Computed values

organosilicate glass (SiCOH) with one methyl group to each Si (modelled as Si22C22O33H66), one Kr atom
functional: PBE0-D3(BJ) on r²SCAN+rVV10 geometries
remark: not checked against measurements; the glass is a bond-switching model; in some cells the gas only turns or shifts at the saddle, or the top is approximate, as no saddle converged, or what the saddle joins is unconfirmed, or the barrier is only a lower bound for its path, or one of the path's saddles is unconfirmed, so the barrier may be too low
activation energy for permeation, from the gas phase to the top of the easiest path through the glass (median of 5 cells): 0.35 eV
median percolation barrier for diffusion through 5 glass cells, each measured from its deepest site: 0.59 eV

amorphous-phase Na₂Si₂O₅, one H2 molecule, at one cell's bottleneck, in a ring of 2 Na, 4 Si and 6 O atoms, centred 2.25 Å from the nearest atom of the undisturbed glass, closest contact H to O 2.10 Å
functional: PBE0-D3(BJ) on r²SCAN+rVV10 geometries
remark: not checked against measurements; a learned potential made the glass; one of the path's saddles is unconfirmed, so the barrier may be too low
gas permeation barrier, taken as the maximum insertion energy along the easiest path through the glass with respect to the free gas: 0.36 eV
diffusion barrier (highest point on the lowest-barrier path through the glass, relative to the lowest-energy site): 0.58 eV

amorphous-phase GeSe₂, one HCl molecule, at the migration bottleneck of one glass model, centred 2.19 Å from the nearest atom before gas insertion, tightest contact 2.04 Å from guest H to host Se
functional: r²SCAN+rVV10
remark: not checked against measurements; a learned potential made the glass
gas permeation barrier, taken as the maximum insertion energy along the easiest path through the glass with respect to the free gas: 0.33 eV
diffusion barrier (highest point on the lowest-barrier path through the glass, relative to the lowest-energy site): 0.78 eV
zero-point energy (ZPE) correction to the energy barrier for permeation: 0.03 eV

amorphous-phase ZrSiO₄, one H2O molecule
functional: rev-vdW-DF2 on r²SCAN+rVV10 geometries
remark: not checked against measurements; a learned potential made the glass; for the intact gas, which may also react with the glass; in some cells one of the path's saddles is unconfirmed, so the barrier may be too low, or a lower path may be missing
activation energy for permeation, from the gas phase to the top of the easiest path through the glass (median of 5 cells): 0.58 eV
median percolation barrier for diffusion through 5 glass cells, each measured from its deepest site: 1.62 eV

amorphous-phase TiSi₂O₆, one N2 molecule, at one cell's bottleneck, in a ring of 3 Ti, 4 Si and 7 O atoms, centred 2.21 Å from the nearest atom of the undisturbed glass, closest contact N to O 2.49 Å
functional: r²SCAN+rVV10
remark: not checked against measurements; a learned potential made the glass
gas permeation barrier, taken as the maximum insertion energy along the easiest path through the glass with respect to the free gas: 1.18 eV
diffusion barrier (highest point on the lowest-barrier path through the glass, relative to the lowest-energy site): 1.40 eV
zero-point energy (ZPE) correction to the energy barrier for permeation: 0.06 eV

amorphous-phase MgAl₂O₄, one Ar atom, at one cell's bottleneck, in a ring of 4 Al, 1 Mg and 5 O atoms, centred 1.29 Å from the nearest atom of the undisturbed glass, closest contact Ar to Al 2.23 Å
functional: r²SCAN+rVV10
remark: not checked against measurements; a learned potential made the glass; bonds of the glass change; a lower path may be missing
gas permeation barrier, taken as the maximum insertion energy along the easiest path through the glass with respect to the free gas: 5.38 eV
diffusion barrier (highest point on the lowest-barrier path through the glass, relative to the lowest-energy site): 3.59 eV
zero-point energy (ZPE) correction to the energy barrier for permeation: 0.04 eV

amorphous La2Si2O7, one N2 molecule
functional: r²SCAN+rVV10
remark: not checked against measurements; a learned potential made the glass; in some cells a lower path may be missing, or what the saddle joins is unconfirmed, or the top is approximate, as no saddle converged, or the barrier is only a lower bound for its path, or one of the path's saddles is unconfirmed, so the barrier may be too low
activation energy for permeation, from the gas phase to the top of the easiest path through the glass (median of 5 cells): 2.34 eV
permeation barrier including zero-point energy, from the gas phase to the top of the easiest path through the glass (median over 5 cells): 2.40 eV

amorphous ZnSnO3, one H2O molecule
functional: rev-vdW-DF2 on r²SCAN+rVV10 geometries
remark: not checked against measurements; a learned potential made the glass; for the intact gas, which may also react with the glass; may be too low, as a cell with no path isn't counted
barrier to permeation (highest point of the easiest path through the glass, relative to the free gas, median from one cell): 2.81 eV

amorphous-phase GeO₂, one H2 molecule, at one cell's bottleneck, in a ring of 11 Ge and 11 O atoms, centred 2.15 Å from the nearest atom of the undisturbed glass, closest contact H to O 2.08 Å
functional: r²SCAN+rVV10
remark: not checked against measurements; a learned potential made the glass
gas permeation barrier, taken as the maximum insertion energy along the easiest path through the glass with respect to the free gas: 0.55 eV
diffusion barrier (highest point on the lowest-barrier path through the glass, relative to the lowest-energy site): 0.68 eV
zero-point energy (ZPE) correction to the energy barrier for permeation: 0.17 eV

silicon oxycarbide (amorphous, 9 at% C, 0 at% H, model formula Si₄₂C₁₀O₆₄), one NO molecule, at one cell's bottleneck, in a ring of 8 Si, 1 C and 7 O atoms, centred 2.29 Å from the nearest atom of the undisturbed glass, closest contact O to O 2.50 Å
functional: r²SCAN+rVV10
remark: not checked against measurements; the glass is a bond-switching model; the search can miss sites where the gas takes an electron or reacts; the barrier is only a lower bound for its path
gas permeation barrier, taken as the maximum insertion energy along the easiest path through the glass with respect to the free gas: 0.42 eV
diffusion barrier (highest point on the lowest-barrier path through the glass, relative to the lowest-energy site): 0.80 eV
zero-point energy (ZPE) correction to the energy barrier for permeation: 0.05 eV

amorphous-phase Y₂O₃, one N2 molecule, at one cell's bottleneck, in a ring of 4 Y and 4 O atoms, centred 1.6 Å from the nearest atom of the undisturbed glass, closest contact N to O 2.19 Å
functional: PBE0-D3(BJ) on r²SCAN+rVV10 geometries
remark: not checked against measurements; a learned potential made the glass; bonds of the glass change; the gas is partly an ion, which semilocal DFT favours; a lower path may be missing
gas permeation barrier, taken as the maximum insertion energy along the easiest path through the glass with respect to the free gas: 3.44 eV
diffusion barrier (highest point on the lowest-barrier path through the glass, relative to the lowest-energy site): 2.40 eV

amorphous SiO_x network with stoichiometry x = 1.75 (represented by Si₄₀O₇₀), one N2 molecule, at one cell's bottleneck, in a ring of 7 Si and 7 O atoms, centred 1.96 Å from the nearest atom of the undisturbed glass, closest contact N to O 2.54 Å
functional: PBE0-D3(BJ) on r²SCAN+rVV10 geometries
remark: not checked against measurements; the glass is a bond-switching model
gas permeation barrier, taken as the maximum insertion energy along the easiest path through the glass with respect to the free gas: 1.08 eV
diffusion barrier (highest point on the lowest-barrier path through the glass, relative to the lowest-energy site): 1.40 eV

amorphous Y2Si2O7, one He atom, at one cell's bottleneck, in a ring of 3 Y, 1 Si and 4 O atoms, centred 1.77 Å from the nearest atom of the undisturbed glass, closest contact He to O 2.12 Å
functional: PBE0-D3(BJ) on r²SCAN+rVV10 geometries
remark: not checked against measurements; a learned potential made the glass; bonds of the glass change
gas permeation barrier, taken as the maximum insertion energy along the easiest path through the glass with respect to the free gas: 0.89 eV
diffusion barrier (highest point on the lowest-barrier path through the glass, relative to the lowest-energy site): 0.86 eV

amorphous-phase SnO₂, one H2 molecule, at one cell's bottleneck, in a ring of 4 Sn and 4 O atoms, centred 1.82 Å from the nearest atom of the undisturbed glass, closest contact H to O 1.87 Å
functional: rev-vdW-DF2 on r²SCAN+rVV10 geometries
remark: not checked against measurements; a learned potential made the glass; bonds of the glass change; for the intact gas, which may also react with the glass
gas permeation barrier, taken as the maximum insertion energy along the easiest path through the glass with respect to the free gas: 1.92 eV
diffusion barrier (highest point on the lowest-barrier path through the glass, relative to the lowest-energy site): 1.61 eV

amorphous-phase WO₃, one H2 molecule, at the migration bottleneck of one glass model, centred 3.17 Å from the nearest atom before gas insertion, tightest contact 3.09 Å from guest H to host O
functional: r²SCAN+rVV10
remark: not checked against measurements; a learned potential made the glass; its cells are open ones, with large voids; a lower path may be missing; the top is approximate, as no saddle converged
gas permeation barrier, taken as the maximum insertion energy along the easiest path through the glass with respect to the free gas: -0.05 eV
diffusion barrier (highest point on the lowest-barrier path through the glass, relative to the lowest-energy site): 0.08 eV
zero-point energy (ZPE) correction to the energy barrier for permeation: 0.03 eV

amorphous-phase Al₂O₃, one triplet O2 molecule, at the migration bottleneck of one glass model, centred 1.2 Å from the nearest atom before gas insertion, tightest contact 2.02 Å from guest O to host Al
functional: r²SCAN on r²SCAN+rVV10 geometries
remark: not checked against measurements; a learned potential made the glass; bonds of the glass change; the search can miss sites where the gas takes an electron or reacts; for the intact gas, which may also react with the glass; what the saddle joins is unconfirmed; the barrier is only a lower bound for its path; the gas is partly an ion, which semilocal DFT favours; some of the gas's spin passes to the glass; a lower path may be missing
gas permeation barrier, taken as the maximum insertion energy along the easiest path through the glass with respect to the free gas: 4.75 eV
diffusion barrier (highest point on the lowest-barrier path through the glass, relative to the lowest-energy site): 3.38 eV

amorphous-phase Ga₂O₃, one Kr atom, at one cell's bottleneck, in a ring of 6 Ga and 6 O atoms, centred 1.69 Å from the nearest atom of the undisturbed glass, closest contact Kr to O 2.55 Å
functional: rev-vdW-DF2 on r²SCAN+rVV10 geometries
remark: not checked against measurements; a learned potential made the glass; bonds of the glass change
gas permeation barrier, taken as the maximum insertion energy along the easiest path through the glass with respect to the free gas: 4.73 eV
diffusion barrier (highest point on the lowest-barrier path through the glass, relative to the lowest-energy site): 3.66 eV

Si-rich hydrogenated amorphous silicon nitride (a-SiN:H, 13 at.% H, Si₅₂N₅₆H₁₆ supercell), one Ar atom, at one cell's bottleneck, in a ring of 6 Si and 4 N atoms, centred 1.83 Å from the nearest atom of the undisturbed glass, closest contact Ar to N 2.42 Å
functional: r²SCAN+rVV10
remark: not checked against measurements; the glass is a bond-switching model
gas permeation barrier, taken as the maximum insertion energy along the easiest path through the glass with respect to the free gas: 4.96 eV
diffusion barrier (highest point on the lowest-barrier path through the glass, relative to the lowest-energy site): 5.05 eV
zero-point energy (ZPE) correction to the energy barrier for permeation: 0.04 eV

BPSG dielectric containing three boron and two phosphorus atoms per 14 silicon atoms (represented by Si₂₈B₆P₄O₇₅), one NH3 molecule, at one cell's bottleneck, in a ring of 9 Si, 1 B, 2 P and 12 O atoms, centred 2.25 Å from the nearest atom of the undisturbed glass, closest contact H to O 2.10 Å
functional: r²SCAN+rVV10
remark: not checked against measurements; the glass is a bond-switching model; the barrier is only a lower bound for its path; a lower path may be missing
gas permeation barrier, taken as the maximum insertion energy along the easiest path through the glass with respect to the free gas: 0.08 eV
diffusion barrier (highest point on the lowest-barrier path through the glass, relative to the lowest-energy site): 1.55 eV
zero-point energy (ZPE) correction to the energy barrier for permeation: 0.08 eV

amorphous-phase Sc₂O₃, one Ar atom, at one cell's bottleneck, in a ring of 4 Sc and 4 O atoms, centred 1.98 Å from the nearest atom of the undisturbed glass, closest contact Ar to O 2.38 Å
functional: r²SCAN+rVV10
remark: not checked against measurements; a learned potential made the glass; bonds of the glass change; a lower path may be missing
gas permeation barrier, taken as the maximum insertion energy along the easiest path through the glass with respect to the free gas: 5.23 eV
diffusion barrier (highest point on the lowest-barrier path through the glass, relative to the lowest-energy site): 3.29 eV
zero-point energy (ZPE) correction to the energy barrier for permeation: 0.04 eV

Si₄₀O₄₀N₁₈C₁₀H₁₄ model of amorphous SiOCN with 11 at.% hydrogen, one CO molecule, at one cell's bottleneck, in a ring of 8 Si, 2 C, 1 N and 5 O atoms, centred 1.94 Å from the nearest atom of the undisturbed glass, closest contact C to H 2.32 Å
functional: rev-vdW-DF2 on r²SCAN+rVV10 geometries
remark: not checked against measurements; the glass is a bond-switching model; for the intact gas, which may also react with the glass
gas permeation barrier, taken as the maximum insertion energy along the easiest path through the glass with respect to the free gas: 1.10 eV
diffusion barrier (highest point on the lowest-barrier path through the glass, relative to the lowest-energy site): 1.49 eV

amorphous-phase As₂Se₃, one CO molecule, at the migration bottleneck of one glass model, centred 2.23 Å from the nearest atom before gas insertion, tightest contact 3.00 Å from guest C to host Se
functional: rev-vdW-DF2 on r²SCAN+rVV10 geometries
remark: not checked against measurements; a learned potential made the glass; a lower path may be missing
gas permeation barrier, taken as the maximum insertion energy along the easiest path through the glass with respect to the free gas: 0.74 eV
diffusion barrier (highest point on the lowest-barrier path through the glass, relative to the lowest-energy site): 0.83 eV

hydrogenated amorphous silicon, with 10% H (modelled as H12Si108), one Kr atom, at one cell's bottleneck, in a ring of 11 Si atoms, centred 0.69 Å from the nearest atom of the undisturbed glass, closest contact Kr to H 2.38 Å
functional: r²SCAN+rVV10
remark: not checked against measurements; a learned potential made the glass
gas permeation barrier, taken as the maximum insertion energy along the easiest path through the glass with respect to the free gas: 3.70 eV
diffusion barrier (highest point on the lowest-barrier path through the glass, relative to the lowest-energy site): 2.81 eV
zero-point energy (ZPE) correction to the energy barrier for permeation: 0.02 eV

amorphous-phase MgSiO₃, one triplet O2 molecule, at one cell's bottleneck, in a ring of 2 Mg, 4 Si and 6 O atoms, centred 1.97 Å from the nearest atom of the undisturbed glass, closest contact O to O 2.25 Å
functional: r²SCAN+rVV10
remark: not checked against measurements; a learned potential made the glass; bonds of the glass change; the search can miss sites where the gas takes an electron or reacts; a lower path may be missing
gas permeation barrier, taken as the maximum insertion energy along the easiest path through the glass with respect to the free gas: 2.62 eV
diffusion barrier (highest point on the lowest-barrier path through the glass, relative to the lowest-energy site): 2.33 eV
zero-point energy (ZPE) correction to the energy barrier for permeation: 0.06 eV